compound, system, method, remark, result
"clean, 2×1-reconstructed (001) face of silicon", "band of the antisymmetric Si-H stretch of SiH2 bonded to two Ge (one mode per cell) at the reacting site after the step SiH2(g) → SiH2* (at neighbouring atoms of two dimers in one row (bare Ge and bare Ge)), A_cell = 2.4 nm²", rev-vdW-DF2, the product may have lower forms, mean length of the stretching bonds 1.503 Å
α-cristobalite SiO2(101) with a single-silanol density of 4.9 nm⁻², "band of the Si-O stretch of OH bonded to Si (mixed with the motion of the slab's own bonds; one mode per cell) at the reacting site after the step O-H* + RuCp2 → O-Ru(C5H5)* + CpH, A_cell = 1.6 nm²", r2SCAN+rVV10, the product may have lower forms, mean length of the stretching bonds 1.627 Å; Cartesian force constant between the bond's two atoms (along the bond) 26.4 eV/Å²; share of the named motion in the band 77 %